Mg3SeTe2 (space group P3m1, trigonal) by DFT (r2SCAN) → calculated smallest direct gap 2.522 eV
Na4MoWO8 (space group F-43m, cubic), uniaxial strain ε = -1.2% along [110] by DFT (PBEsol) → calculated smallest direct gap 4.567 eV
AgBF4 (silver(I) tetrafluoroborate) (space group Cmcm, orthorhombic) by DFT (LDA) → calculated smallest direct gap 2.962 eV
Ruddlesden-Popper Sr2HfO4 by HSE06@PBE → calculated smallest direct gap 5.546 eV
tetragonal BiOBr (space group P4/nmm), -0.75% uniaxial strain along [100] by r2SCAN+D4 → calculated smallest direct gap 2.818 eV [experiment: unstrained BiOBr (P4/nmm): smallest direct gap = 3.0 eV (293 K, optical absorption)]
LaOCl (lanthanum oxychloride) (space group P4/nmm, tetragonal) by DFT (LDA) → calculated smallest direct gap 3.820 eV
ScIn2Al2N5 (space group C2/m) by DFT (PBE) → calculated smallest direct gap 2.042 eV
cubic double perovskite barium magnesium tungstate, -1.6% (001) biaxial strain by DFT (PBE) → calculated smallest direct gap 2.984 eV